LuSBr (Pmmn)
functional: r²SCAN
density ρ: 5.41 g cm⁻³
E_coh: 5.11 eV atom⁻¹
experimental value: density 5.67 g/cm³ (FeOCl type, X-ray density)

Li2GdAu4 (I4/mmm)
functional: PBEsol
E_f: -0.6 eV atom⁻¹

CsAuF6 (R-3)
functional: r²SCAN
K_0: 15 GPa

Rb2TiF6 (P63mc)
functional: HSE06
calculated band gap: 7.3 eV

NaLaAs2 (Cmcm)
functional: PBE
density ρ: 4.91 g cm⁻³
energy relative to competing phases: 187 meV atom⁻¹
E_coh: 3.61 eV atom⁻¹
electronic density of states at the Fermi level N(E_F): 0.42 per eV per atom

LiAg3Te2 (P-1)
functional: r2SCAN+rVV10
magnetic moment: 0.0 Bohr magnetons per atom

TlBiTe2 (R-3m)
functional: HSE06
calculated lowest direct bandgap: 0.67 eV

TlTh2Te6 (Amm2)
functional: r2SCAN+rVV10
E_f: -1.1 eV atom⁻¹

LiMn2NSe (P4/mmm)
functional: r²SCAN
spin polarisation of the current along its most favourable direction: 0.0 %
maximum altermagnetic spin splitting: 0.00 eV
mean altermagnetic band splitting: 0.000 eV
energy of the lowest non-altermagnetic order relative to the lowest altermagnetic order: -70.0 meV per magnetic atom

ScVH6 (P4/mmm)
functional: PBEsol
remark: the magnetic order is undecided
magnetic moment: 0.0 Bohr magnetons per atom

PrFeB4 (Cmmm)
functional: PBE
E_f: -0.4 eV atom⁻¹

MnSnO3 (R3c)
functional: r²SCAN
magnetic moment: 0.0 Bohr magnetons per atom

chalcopyrite CdGeP2 (I-42d)
functional: r2SCAN+D4
E_f: -0.2 eV atom⁻¹
experimental value: formation enthalpy -97.2 kJ/mol, or -0.252 eV/atom

LiCd2AlS4 (I-42m)
functional: a fit to the RPA's screening (on r2SCAN's bands)
range-separation parameter of the model dielectric function: 1.23 Å⁻¹

USi (Imma)
functional: PBE
V/N: 18 Å3/atom

YbAs (Fm-3m)
functional: r²SCAN
density ρ: 8.54 g cm⁻³
energy relative to competing phases: 5 meV atom⁻¹
E_coh: 3.85 eV atom⁻¹
electronic density of states at the Fermi level N(E_F): 2.26 per eV per atom
experimental value: density 8520 kg/m³ (NaCl structure, single crystal, X-ray lattice constants)